| Compound | Case | Theory | Remark | Initial-state contribution to the Ga 1s binding energy shift from the average over Ga atoms in the defect-free film [eV] | Initial-state gallium 1s core-electron binding energy minus that of the same atom without the defect [eV] |
|---|---|---|---|---|---|
| amorphous In-Ga oxide (In:Ga = 1:5) | Ga atom (bonded to 5 O; 2.77 Å from the defect) at interstitial H (charge +1; as a hydroxyl; nearest metals Ga at 2.5 Å, Ga at 2.6 Å, In at 2.8 Å, Ga at 2.8 Å and In at 2.9 Å) | r²SCAN | not checked against measurements; a learned potential made the glass; without the cell's charged background, about 0.2 eV higher per unit of positive charge; with the core hole its sign may differ | -0.35 | 0.08 |